Simulation summary

optB88-vdW//rev-vdW-DF2 gives EtCpH adsorbed on Ru/Si-terminated CsCl-type RuSi(110) (EtCpH: 1-ethylcyclopentadiene) (remark: the same calculation in rev-vdW-DF2 missed its lab check) a chemisorption or physisorption energy (negative if bound) of -1.34 eV and a formation energy relative to CH4(g) and H2(g) of 5.74 eV. LC-ωPBE-D3(BJ)/SMD//B3LYP-D4 with no outer waters predicts that the aqueous equilibrium [Ir(NH3)3(H2O)3]³⁺ + NH3 ⇌ [Ir(NH3)4(H2O)2]³⁺ + H2O (remark: the same calculation in ωB97M-V/SMD missed its lab check; the method's mean absolute error on like measurements is 8.8 log units) has a log K for binding at 25 °C of 12.8. ωB97M-V//ωB97X-D3(BJ) predicts that the electron-attachment-induced cleavage of vapor-phase C2F5Br into neutral CF2BrCF2 and the atomic fluorine anion (parent molecule: bromopentafluoroethane) (remark: not checked against measurements) has a thermodynamic threshold energy at 0 K of 1.96 eV. ωB97M-V//ωB97X-D3(BJ) gives the electron-attachment-induced cleavage of vapor-phase SeOCl2 into neutral SeOCl and the atomic chlorine anion (remark: not checked against measurements) a thermodynamic threshold energy at 0 K of -1.44 eV. ωB97M-V//ωB97X-D3(BJ) predicts that the gas-phase dissociative electron attachment e⁻ + GeH2FCl → GeH2F⁻ + Cl (remark: not checked against measurements) has a thermodynamic threshold energy at 0 K of 2.12 eV. CCSD(T)//ωB97X-D3(BJ) gives the gas-phase dissociative ionization e⁻ + Al(NMe3) → Al⁺ + NMe3 + 2 e⁻ (remark: not checked against measurements) a thermodynamic threshold energy at 0 K of 6.63 eV. r2SCAN with HSE06 band edges predicts that a W_C center in 4H-SiC (space group No. 186) (on the 2b site with 4 Si neighbours at a mean 1.88 Å, with the pure elements as reservoirs) (remark: not converged with the cell's size; not checked against measurements) has a formation energy for E_F in the middle of the band gap of 9.16 eV and a lowest-formation-energy charge state at midgap of 1 e. scalar-relativistic LDA gives the Na + Fe system (two neutral atoms in free space) (lowest electronic state found, relative to the separate atoms) (remark: not checked against measurements) an interaction energy at a separation of 1.6 Å of 2.814 eV, an interaction energy at a separation of 1.8 Å of 0.669 eV, an interaction energy at a separation of 2 Å of -0.410 eV, an interaction energy at a separation of 2.2 Å of -0.951 eV and an interaction energy at a separation of 2.4 Å of -1.176 eV. r2SCAN-D4//ωB97X-D3(BJ) predicts that the gas-phase dissociative ionization e⁻ + Ti(NMe2) → Ti + NMe2⁺ + 2 e⁻ (remark: not checked against measurements; a ground state's spin is unsure; the ion is taken intact, though it has a lower isomer) has a thermodynamic threshold energy at 0 K of 12.08 eV. DD-r2SCAN gives a P_Hf center in monoclinic HfO2 (space group No. 14) (net spin 0 μB at charge +1 and 1 μB at charge 0, in a metastable form at charge +1) (remark: one charge is never the lowest (negative U); from an extrapolated curve; such values missed their lab check) a relaxation energy in charge state 0, from the equilibrium geometry of charge state +1 of 3.83 eV. RPBE//rev-vdW-DF2 gives AlH(CH3)2Cl* dissociation to Al(CH3)2Cl* + H* on the CoAl(110) surface exposing both Al and Co (remark: the barrier may be too low, as DFT didn't follow the whole path) an E_TS − E_IS, with the adsorbed reactant as initial state of 0.30 eV. hybrid DFT (HSE06) predicts that the Fe_Ga-V_Ga associate in alpha-GaN (in the lowest form on its migration path) (remark: a rival form or path lies close; the supercell may bias an open shell's anisotropy; not checked against measurements) has a lowest principal value of the elastic dipole tensor for q = -3, E_F = E_VBM (positive = expansive) of 5.9 eV, a P_2 (principal elastic dipole components ordered P_1 ≤ P_2 ≤ P_3, positive = expansive), q = -3, E_F = E_VBM of 6.6 eV and a largest elastic dipole eigenvalue at charge -3, Fermi energy at the valence-band maximum (positive if the lattice expands) of 9.8 eV. HISS gives a stack of GeO2 on Ge(110) (interface 2) (remark: one small model of the interface; the same calculation in HSE06 missed its lab check) a valence band offset, E_VBM(Ge) − E_VBM(a-GeO2) of 3.92 eV and a CB offset for electrons in germanium at the barrier of amorphous GeO2, E_C(a-GeO2) − E_C(Ge) of 1.43 eV. LAK on r2SCAN geometries predicts that a Zn atom (bonded to 3 O; 3.20 Å from the defect) at interstitial H (charge +1; as a hydroxyl; nearest metals Ga at 2.4 Å, Zn at 2.5 Å, Zn at 2.7 Å, Zn at 2.7 Å and Zn at 3.2 Å) in low-density amorphous structure of InGaZnO4 at 4.75 grams per cubic centimetre (remark: such values missed their lab check; a learned potential made the glass) has a zinc-67 quadrupolar coupling C_Q of 57.5 MHz. harmonic transition-state theory on optB88-vdW//rev-vdW-DF2 predicts that the reaction CNH* → NH* + C* on Si-terminated tetragonal MoSi2(112) (remark: the same calculation in rev-vdW-DF2 missed its lab check on barriers; the barrier may be too low, as DFT didn't follow the whole path) has a log₁₀ of the forward rate constant k_f (s⁻¹) at 200 °C of 3.6, a log₁₀ of the forward rate constant k_f (s⁻¹) at 300 °C of 5.4 and a log₁₀ of the forward rate constant k_f (s⁻¹) at 400 °C of 6.6. r2SCAN+rVV10 predicts that the etch step HBr(g) → Br (on 1 Al) + H (on 1 N) (HBr splitting its H-Br bond, starting over Al and N) on bare AlN(10-10) (0.93 nm² cell) (remark: not checked against measurements) has a product energy relative to the separated reactants of -3.53 eV.